Calculated properties

| formula | symmetry | system | method | remark | result |
|---|---|---|---|---|---|
| NbPtP₂F₂ | P3m1, No. 156 | at 1.5 GPa | rev-vdW-DF2 | - | density of states within about 0.2 eV of the Fermi level 0.508 states/eV per atom |
| hcp Cu | P6₃/mmc, No. 194 | at 6 GPa | EAM (force field) | - | lowest optical phonon at the zone centre (negative if imaginary) 106.5 cm⁻¹ |
| AlB5N3P3 | P3m1 | - | r2SCAN meta-GGA | doubtful: it includes the strain energy of another functional's geometry | formation energy -0.30 eV per atom |
| Sc₂In₃AlN₆ | Fmmm, No. 69 | +0.75% shear strain between [010] and [001] | r2SCAN meta-GGA | - | mean distance to the nearest neighbour 2.191 Å; shortest distance from In to its first shell of neighbours 2.259 Å; longest distance from In to its first shell of neighbours 2.283 Å |